1. Co8NiGe (Cmmm), (151) surface: DFT-r2SCAN work function 4.88 eV
2. CrRu6Ga4Al (Immm), (132) surface: DFT-r2SCAN work function 4.68 eV
3. Sc3Co4Pd2In3 (P-3m1), (01-13) surface: DFT-r2SCAN work function 3.88 eV
4. delta1-molybdenum mononitride, (0001) facet: DFT-r2SCAN work function 5.80 eV; vs experiment: MoN (phase not stated): work function 5.33 eV (capacitor top electrode material)
5. Pd₃Ni₂ (P4/nmm), (001) facet: DFT-PBEsol work function 5.14 eV
6. IrFeMn₂ (P4/mmm), (212) facet: DFT-r2SCAN work function 4.37 eV
7. MoFe₃O₆ (Ia3̄), (100) facet: DFT-r2SCAN work function 4.41 eV
8. CdSn2As2 (I41/amd), (001) surface: r2SCAN+rVV10 work function 3.97 eV
9. In₃Ru₂La₃ (C2/m), (001) facet: DFT-r2SCAN work function 2.95 eV
10. SnMgK₂ (P6₃/mmc), (0001) facet: DFT-r2SCAN work function 1.48 eV
11. Mo₃B (Cmcm), (130) facet: DFT-r2SCAN work function 4.63 eV
12. Sr2NiO4 (I4/mmm), (001) surface: DFT-r2SCAN work function 3.75 eV
13. Fe4CoAl5 (P4/m), (211) surface: DFT-r2SCAN work function 4.56 eV
14. Fe₂ZrGe₂ (I4/mmm), (001) facet: DFT-r2SCAN work function 3.60 eV
15. Ti₂Hf₂C₃ (C2/m), (311̄) facet: DFT-r2SCAN work function 3.65 eV
16. α-molybdenum monoboride, (112) facet: DFT-r2SCAN work function 4.76 eV
17. Ga₂Co₃Ge (Cmmm), (010) facet: DFT-r2SCAN work function 4.72 eV
18. CuAl2-type dimanganese boride, (310) facet: DFT-r2SCAN work function 4.23 eV
19. GaCo₃Mn₂ (Cmmm), (110) facet: DFT-r2SCAN work function 4.10 eV
20. Hf2SeBr2 (P63/mmc), (0001) surface: r2SCAN+D4 work function 3.00 eV
21. Cs2PtHg (P-3m1), (10-10) surface: DFT-r2SCAN work function 1.55 eV
22. Li2Au5Al (Pbam), (041) surface: DFT-r2SCAN work function 4.43 eV
23. NbMn2C2 (R-3m), (0001) surface: DFT-r2SCAN work function 4.28 eV
24. TaWO4 (I41md), (110) surface: DFT-r2SCAN work function 4.83 eV
25. Fe6Al2C (Fm-3m), (311) surface: DFT-PBEsol work function 4.59 eV
26. CoFeB (Fmmm), (311) facet: DFT-PBEsol work function 5.06 eV
27. Cu₂RuTi₂ (I4/mmm), (110) facet: DFT (LDA) work function 4.84 eV
28. RhFeSc₂ (Fm3̄m), (310) facet: DFT-r2SCAN work function 3.26 eV
29. ordered HfTe₀.₅Se₀.₅ (P6̄m2), (112̄2) facet: DFT-r2SCAN work function 3.34 eV
30. Pb₃Zr₅O (P6₃/mcm), (112̄2) facet: DFT-r2SCAN work function 3.74 eV
31. PtIr₂Zr (P4/mmm), (111) facet: DFT-r2SCAN work function 4.89 eV
32. Cr₂NbC₂ (P3̄m1), (0001) facet, without spin polarization: DFT-PBEsol work function 4.20 eV